Task: estimate the r²SCAN+rVV10 result for one Xe atom in organosilicate glass (SiCOH) with CH3/Si = 1 (Si22C22O33H66 model) (at one cell's bottleneck, centred 1.77 Å from the nearest atom of the undisturbed glass, closest contact Xe to H 2.82 Å, at the transition state) (remark: the glass is a bond-switching model).
Answer: harmonic vibrational frequency of the guest's highest mode with the glass atoms frozen 70 cm⁻¹ and guest harm. vib. freq. (2nd highest, glass fixed) 50 cm⁻¹

Q: What does r2SCAN give for a Ga atom (bonded to 4 O at 1.81 to 1.88 Å) in amorphous In-Ga-Zn oxide (In:Ga:Zn = 10:1:1) (defect-free, quenched sample 4) (remark: such values missed their lab check; a learned potential made the glass)?
A: The ⁷¹Ga quadrupole coupling C_Q (eQV_zz/h) is 14.4 MHz and the electric field gradient asymmetry parameter is 0.88.

Q: What does r²SCAN+rVV10 give for BCl3 adsorbate on non-crystalline SiO2 with an areal density of 4.1 Si-CH3 groups per nm² (coverage 0.69 per nm², intact) (remark: not checked against measurements; one small patch, and a learned potential made the glass; at best metastable, as a reacted form is lower in r2SCAN+rVV10)?
A: The adsorption energy, negative when adsorption is favourable is -0.43 eV.

Task: estimate the PBEsol (partly with r²SCAN force constants) + T-matrix and Boltzmann transport result for substitutional Cr on the Al site (Cr_Al) in w-aluminium nitride (charge +1, 2 unpaired electrons, no free-carrier scattering, 1e20 defects/cm³, averaged over directions) (remark: the same calculation in r2SCAN missed its lab check on dopants that give free carriers; the defect's scattering is probably a little low; leaves out scattering by the defect's spin or reorientation).
Answer: lattice thermal conductivity κ_L at 300 K for a boundary mean free path of 20 nm 29.7 W/m·K, lattice thermal conductivity κ_L at 300 K for a boundary mean free path of 100 nm 65.5 W/m·K and lattice thermal conductivity κ_L at 300 K for a boundary mean free path of 1000 nm 120 W/m·K

Q: What does HSE06 on r²SCAN+rVV10 geometries give for wurtzite GaN co-doped with Ca (8.33% of cation sites) and Zr (8.33% of cation sites) ((0001) film at 0% biaxial strain, one quasi-random Ga40Ca4Zr4N48 cell) (remark: this method missed its lab check)?
A: The computed band gap (counting any defect levels) is 3.0 eV.

Q: What does r2SCAN give for an O atom (bonded to 2 In and 1 Ga; 2.65 Å from the defect) at an O vacancy holding one H (charge -1; as H on metal; the missing O was bonded to 3 In and 1 Ga; nearest metals In at 2.0 Å, Ga at 2.1 Å, In at 2.2 Å, In at 2.4 Å and Ga at 3.2 Å) in amorphous indium gallium oxide with an atomic In:Ga ratio of 1:1 (remark: not checked against measurements; a learned potential made the glass; it may ionize in a larger cell; metals trap two of the electrons, and in HSE06 such forms are almost never as stable as charge +1; without the cell's charged background, about 0.2 eV higher per unit of positive charge; with the core hole its sign may differ)?
A: The initial-state O 1s core-level shift (CLS) from the mean O binding energy in the defect-free film is -0.23 eV and the O 1s BE shift (initial state only, same atom, defective minus pristine) is -0.05 eV.

Task: estimate the r2SCAN result for an In atom (bonded to 5 O; to 6 O without the defect; 2.24 Å from the defect) at an O vacancy (charge 0; the missing O was bonded to 3 In and 1 Ga; nearest metals In at 1.8 Å, In at 2.0 Å, In at 2.2 Å, Ga at 2.4 Å and Ga at 3.3 Å) in amorphous InGaZnO4 (remark: such values missed their lab check, which had only other elements; a learned potential made the glass).
Answer: ¹¹⁵In C_Q 104 MHz and electric field gradient asymmetry parameter 0.56

Task: estimate the r²SCAN ΔSCF on r²SCAN+rVV10 geometries result for a surface O atom (bonded to 5 Al; 2.2 Å below the adsorbate-free surface's top heavy atom) beside reacted ZnMe2 (split into CH3Zn (on O) and CH3 (on Al)) on bare, unpassivated (0001) surface of the α polymorph of Al2O3 (coverage 0.73 per nm²) (remark: its lab check passed, but had no case like this; other products may be lower).
Answer: O 1s core ionization energy (relative to the vacuum level of the surface with no adsorbate, calibrated using one experimental peak) 535.66 eV, ΔE_B(O 1s) relative to the substrate line 0.33 eV, O 1s CLS in the initial-state approximation, relative to the substrate peak 0.38 eV and O 1s XPS shift due to final-state effects, measured from the substrate's own peak -0.05 eV